Calculated properties

crystal & space group & method & remark & result \\
\hline
scheelite-type sodium bismuth tungstate & I-4 & r²SCAN & - & gap slope with pressure -37.2 meV/GPa; calculated gap slope with log volume 2.95 eV; hydrostatic bulk modulus 79.3 GPa \\
CrGaF5 & C2/c & r2SCAN+U & - & density 4.02 g/cm³ \\
Zn3MgSc4 & R-3m & r²SCAN & - & absorption of a small sphere in water (400 to 700 nm) 18 μm²/μm³; absorption of a small sphere in water (700 to 1350 nm) 6.4 μm²/μm³ \\
Mn2EuO5 & Pbam & r2SCAN+U & - & site moments (Eu) 6.02 μB \\
Cs3IF2 & Immm & r2SCAN+rVV10 & - & energy of formation -2.52 eV per atom \\
IrPrP & I4_1md & r²SCAN & - & elastic constant (C11) 189 GPa; elastic constant (C12) 107 GPa; elastic constant (C13) 122 GPa; elastic constant (C33) 235 GPa; elastic constant (C44) 48.8 GPa; elastic constant (C66) 60.6 GPa \\
InAuPtRh & Pmmm & r²SCAN & metallic, and in good metals electrons carry most of the heat & bulk over shear modulus 3.38; longitudinal sound speed 4.11 km/s; transverse sound speed 1.89 km/s; mean sound speed 2.13 km/s; Debye temperature 250 K; minimum lattice thermal conductivity 0.68 W/(m K) \\
HfNb2In & Imm2 & r²SCAN & - & states at the Fermi level per eV per atom of its element (Hf 5d) 1.14; states at the Fermi level per eV per atom of its element (Nb 4d) 1.10; states at the Fermi level per eV per atom of its element (In 5s) 0.041; states at the Fermi level per eV per atom of its element (In 5p) 0.34 \\